Simulation summary

PBEsol, quasi-harmonic to first order gives cubic sodium tungsten bronze Na₃W₄O₁₂ [Im3̄] an average linear thermal expansion coefficient from 300 to 1000 K calculated with PBEsol of 10.8 ppm/K, a PBEsol coefficient of linear thermal expansion (CLTE) at 300 K, averaged over the three axes of 9.5 ppm/K, a PBEsol Grüneisen parameter γ at 300 K of 1.56 and a PBEsol thermal pressure coefficient at 300 K of 4.20 MPa/K. PBEsol, quasi-harmonic to first order gives Ir3Sn7 [Im-3m] an average linear thermal expansion coefficient from 300 to 1000 K calculated with PBEsol of 11.2 ppm/K, a PBEsol coefficient of linear thermal expansion (CLTE) at 300 K, averaged over the three axes of 10.6 ppm/K, a PBEsol Grüneisen parameter γ at 300 K of 2.05 and a PBEsol thermal pressure coefficient at 300 K of 3.99 MPa/K. PBEsol, quasi-harmonic to first order predicts that Pa2CuSi3 [P-6m2] has an average linear thermal expansion coefficient from 300 to 1000 K calculated with PBEsol of 8.9 ppm/K, a PBEsol coefficient of linear thermal expansion (CLTE) at 300 K, averaged over the three axes of 8.0 ppm/K and a PBEsol Grüneisen parameter γ at 300 K of 1.58. PBEsol, quasi-harmonic to first order gives Ni₂SnP [Pnma] an average linear thermal expansion coefficient from 300 to 1000 K calculated with PBEsol of 10.9 ppm/K, a PBEsol coefficient of linear thermal expansion (CLTE) at 300 K, averaged over the three axes of 10.2 ppm/K, a PBEsol Grüneisen parameter γ at 300 K of 1.60 and a PBEsol thermal pressure coefficient at 300 K of 4.26 MPa/K. PBEsol, quasi-harmonic to first order predicts that HoRu2Si2 [I4/mmm] has an average linear thermal expansion coefficient from 300 to 1000 K calculated with PBEsol of 7.4 ppm/K, a PBEsol coefficient of linear thermal expansion (CLTE) at 300 K, averaged over the three axes of 6.8 ppm/K, a PBEsol Grüneisen parameter γ at 300 K of 1.46 and a PBEsol thermal pressure coefficient at 300 K of 3.35 MPa/K. PBEsol, quasi-harmonic to first order predicts that Fe₄ZnB₄ [P4̄m2] has an average linear thermal expansion coefficient from 300 to 1000 K calculated with PBEsol of 10.4 ppm/K, a PBEsol coefficient of linear thermal expansion (CLTE) at 300 K, averaged over the three axes of 8.9 ppm/K, a PBEsol Grüneisen parameter γ at 300 K of 1.49 and a PBEsol thermal pressure coefficient at 300 K of 5.56 MPa/K. PBEsol, quasi-harmonic to first order predicts that xenotime TbPO₄ has an average linear thermal expansion coefficient from 300 to 1000 K calculated with PBEsol of 5.4 ppm/K, a PBEsol coefficient of linear thermal expansion (CLTE) at 300 K, averaged over the three axes of 4.3 ppm/K, a PBEsol Grüneisen parameter γ at 300 K of 0.79, an a-axis thermal expansion coefficient at 300 K (PBEsol) of 3.7 ppm/K, a b-axis coefficient of thermal expansion α_b at 300 K calculated with PBEsol of 3.7 ppm/K and an α_c (300 K, PBEsol) of 5.4 ppm/K. PBEsol, quasi-harmonic to first order predicts that C40 TiSi₂ [P6₂22] has an average linear thermal expansion coefficient from 300 to 1000 K calculated with PBEsol of 10.3 ppm/K, a PBEsol coefficient of linear thermal expansion (CLTE) at 300 K, averaged over the three axes of 9.2 ppm/K and a PBEsol Grüneisen parameter γ at 300 K of 1.59. In the lab, TiSi2 (Fddd) shows a linear thermal expansion coefficient of 12.5 10⁻⁶/K. PBEsol, quasi-harmonic to first order predicts that ScPdSn [P6̄2c] has an average linear thermal expansion coefficient from 300 to 1000 K calculated with PBEsol of 12.3 ppm/K, a PBEsol coefficient of linear thermal expansion (CLTE) at 300 K, averaged over the three axes of 11.8 ppm/K, a PBEsol Grüneisen parameter γ at 300 K of 1.89 and a PBEsol thermal pressure coefficient at 300 K of 3.97 MPa/K. PBEsol, quasi-harmonic to first order gives TiMo₃B₄ [Amm2] an average linear thermal expansion coefficient from 300 to 1000 K calculated with PBEsol of 6.6 ppm/K, a PBEsol coefficient of linear thermal expansion (CLTE) at 300 K, averaged over the three axes of 5.3 ppm/K, a PBEsol Grüneisen parameter γ at 300 K of 1.58 and a PBEsol thermal pressure coefficient at 300 K of 4.72 MPa/K.